HSE06 hybrid DFT gives the (100) surface of Ca3Ag2F8 (P2/m) (20.0 Å film) an electron affinity χ of 3.01 eV.
SCAN predicts that a LiO2(001) slab (Pbca) (7.4 Å film) has an electron affinity χ of 4.68 eV.
DFT (PBEsol) gives a K2HSBr(010) slab (P2_1/m) (7.2 Å film) an electron affinity χ of 1.78 eV.
SOGGA gives a sheet of AsP an electron affinity χ of 4.05 eV.
r2SCAN+rVV10 gives a WTiO4(001) slab (P2_1) (5.1 Å film) an electron affinity χ of 5.76 eV.
r2SCAN+SOC gives a Ga2PAs(010) slab (P2_1/m) (9.8 Å film) an electron affinity χ of 4.18 eV.
TASK gives a Li9BiSb2(001) slab (Immm) (20.8 Å film) an electron affinity χ of 1.79 eV.
HSE06+D3(BJ) predicts that a freestanding sheet of UB2O6 (C2/c) (2 layers) has an electron affinity χ of 4.41 eV.
r2SCAN+SOC gives a Ta2AlO6(001) slab (P4_2/mnm) (17.9 Å film) an electron affinity χ of 4.02 eV.
r2SCAN meta-GGA predicts that a Sr2TiO3F2(100) slab (P4/nmm) (5.6 Å film) has an electron affinity χ of 2.33 eV.
HSEsol gives a Rb2Au2SeTe(010) slab (Amm2) (10.5 Å film) (remark: doubtful: the cells may differ in a second way, such as a distortion that only some of them made, so their differences needn't come from the stated change) an electron affinity χ of 2.33 eV.
optPBE-vdW gives the (010) surface of In5PAsSb3 (Imm2) (6.7 Å film) an electron affinity χ of 4.57 eV.
r2SCAN meta-GGA predicts that a (11-20) film of MgTi3O6 (about 8 Å thick (on the ordered crystal's own axes), with C for the outermost O) has an electron affinity χ of 4.58 eV.
TASK predicts that a Cs2LiIrBr6(11-20) slab (P-3m1) (7.4 Å film) has an electron affinity χ of 2.80 eV.
SG4 predicts that an IrPTe(001) slab (P2_13) (9.0 Å film) has an electron affinity χ of 4.58 eV.
SCAN+rVV10 gives a RbBeF3(001) slab (P2_12_12_1) (6.3 Å film) an electron affinity χ of 0.46 eV.